First-principles data

formula	space group	theory	result
Zr6N	P-31m	r²SCAN	nearest neighbours (Zr–N) 2.26 Å
Y4PdAl	C2/c	r²SCAN	nearest neighbours (Y–Pd) 2.84 Å; nearest neighbours (Y–Al) 3.10 Å
InV4Te8	No. 216	r²SCAN+rVV10	nearest neighbours (V–Te) 2.68 Å; nearest neighbours (In–Te) 2.74 Å
Am2Ti2O7	No. 36	r²SCAN	nearest neighbours (Ti–O) 1.77 Å; nearest neighbours (Am–O) 2.36 Å